Calculated properties

compound & system & method & remark & In 3d XPS binding energy shift vs. the mean over In atoms in the defect-free film [eV] \\
\hline
amorphous mixed oxide of indium, gallium and zinc in the atomic proportions 5:1:3 & In atom (neighbours O at 2.09, 2.10, 2.18, 2.27, 2.33 and 2.40 Å; nearest metal Zn at 3.08 Å), defect-free, quenched sample 4 & HSE06 ΔSCF on r²SCAN geometries & not checked against measurements; a learned potential made the glass & -0.25 \\